Simulation summary

With r2SCAN+D3(BJ), we obtain for 1T-HfSe2 [P-3m1] (-1% uniaxial strain along [0001]) a cell length a of 3.746 Å, a cell parameter along the c axis of 6.137 Å, a calculated density of 7.491 g/cm^3, an average nearest-neighbor distance ⟨d_NN⟩ of 2.661 Å, a d_min(Hf–first shell) of 2.661 Å and a longest Hf bond length in the first coordination shell of 2.661 Å. In the lab, unstrained HfSe2 (P-3m1) shows a = 3.75, c = 6.16 Å (X-ray diffraction) and a density of 7.46 g/cm³.